Computed values

When Ag4SeF2 in P2/m is calculated with MS-B86bl, the near-Fermi-level density of states (DOS, window half-width ≈ 0.2 eV) is 0.132 states/eV per atom.

When Ag2InBi3 in Amm2 (+1.5% (001) biaxial strain, out-of-plane dimension fixed) is calculated with r2SCAN meta-GGA, the near-Fermi-level density of states (DOS, window half-width ≈ 0.2 eV) is 0.404 states/eV per atom.

When Sc4AsS4 in C2/m (+1.5% uniaxial strain along [100]) is calculated with HSE06 hybrid DFT, the near-Fermi-level density of states (DOS, window half-width ≈ 0.2 eV) is 0.220 states/eV per atom.

Experimentally, unstrained MnRh (tetragonal CuAu (L1_0) type, P4/mmm) has an ordered moment of 2.3 μB (for Mn, 77 K, neutron diffraction). When L10 MnRh (in the unit cell of VRh) is calculated with optB88-vdW, the near-Fermi-level density of states (DOS, window half-width ≈ 0.2 eV) is 1.462 states/eV per atom, the ⟨v_F⟩ is 3.489 10⁵ m/s, the spin polarization near the Fermi level is 12.78 % and the highest spin moment of any atom is 2.861 Bohr magnetons.

When ScPd5Al4 in P4/mmm is calculated with rev-vdW-DF2, the near-Fermi-level density of states (DOS, window half-width ≈ 0.2 eV) is 0.430 states/eV per atom.

We ran HISS on alpha-MoB2 ([1-100] axis strained by +1%, remaining dimensions unchanged) and found that its near-Fermi-level density of states (DOS, window half-width ≈ 0.2 eV) is 0.394 states/eV per atom, its ⟨v_F⟩ is 7.950 10⁵ m/s, its E(ε) − E(0) is 1.833 meV/atom and its uniaxial stress (tension positive) is 6.719 GPa.

When Mn3Fe3PtNi in P4mm is calculated with WC, the near-Fermi-level density of states (DOS, window half-width ≈ 0.2 eV) is 1.470 states/eV per atom, the spin polarization near the Fermi level is -12.96 % and the highest spin moment of any atom is 3.213 Bohr magnetons.

When MnS2 (Pa-3) is measured, the ordered moment is 5 μB (for Mn, 4.2 K). When MnS2 in Fmm2 is calculated with rev-vdW-DF2, the near-Fermi-level density of states (DOS, window half-width ≈ 0.2 eV) is 0.546 states/eV per atom, the ⟨v_F⟩ is 2.616 10⁵ m/s, the spin polarization near the Fermi level is 89.10 % and the highest spin moment of any atom is 1.158 Bohr magnetons.